Computed values

When Na2ZnSiTe4 in I-4 is calculated with optB88-vdW+U, the directional harmonic mean hole mass ⟨1/m_h*⟩⁻¹ is 0.411 m₀.
When C6H7NSe3 in P2_1/m is calculated with HSE06+D3 (remark: doubtful), the directional harmonic mean hole mass ⟨1/m_h*⟩⁻¹ is 1.240 m₀.
When Al6Ge5 in R-3c is calculated with PBEsol, the directional harmonic mean hole mass ⟨1/m_h*⟩⁻¹ is 0.291 m₀, the shear modulus (VRH average) is 41.90 GPa, the isotropic Young's modulus in the Voigt–Reuss–Hill (VRH) scheme is 105.4 GPa, the stiffness matrix element C11 is 126.7 GPa and the stiffness matrix element C12 is 43.76 GPa.
We ran BEEF-vdW on Ag2CuPO4 in P1 and found that its directional harmonic mean hole mass ⟨1/m_h*⟩⁻¹ is 2.695 m₀.
We ran vdW-DF2 on magnesite (magnesium carbonate) in R-3c and found that its directional harmonic mean hole mass ⟨1/m_h*⟩⁻¹ is 3.123 m₀.
When Ba3SrZn2O6 in C2 is calculated with r2SCAN (remark: doubtful), the directional harmonic mean hole mass ⟨1/m_h*⟩⁻¹ is 1.705 m₀.
When C19H14F6N2 in P-1 (at 0.5 GPa) is calculated with r²SCAN+D3(BJ) (remark: doubtful: the cell isn't fully relaxed), the directional harmonic mean hole mass ⟨1/m_h*⟩⁻¹ is 4.232 m₀.
We ran vdW-DF3-opt2 on antimony(V) chloride (SbCl5) in P2_1/c and found that its directional harmonic mean hole mass ⟨1/m_h*⟩⁻¹ is 2.276 m₀.
When C16H6S6 in C2/c (at 6 GPa) is calculated with EV93, the directional harmonic mean hole mass ⟨1/m_h*⟩⁻¹ is 0.968 m₀.
When KGaPbS4 in I-4 is calculated with PBEsol, the directional harmonic mean hole mass ⟨1/m_h*⟩⁻¹ is 1.393 m₀, the shear modulus (VRH average) is 8.34 GPa, the isotropic Young's modulus in the Voigt–Reuss–Hill (VRH) scheme is 21.41 GPa, the stiffness matrix element C11 is 37.09 GPa and the stiffness matrix element C12 is 8.75 GPa.
When Hf3ZrO8 in Cc is calculated with TASK, the directional harmonic mean hole mass ⟨1/m_h*⟩⁻¹ is 1.087 m₀.
We ran PBEsol on Ca3BeN2O in P4/mmm and found that its directional harmonic mean hole mass ⟨1/m_h*⟩⁻¹ is 0.699 m₀, its shear modulus (VRH average) is 49.95 GPa, its isotropic Young's modulus in the Voigt–Reuss–Hill (VRH) scheme is 128.2 GPa, its stiffness matrix element C11 is 190.0 GPa and its stiffness matrix element C12 is 44.70 GPa.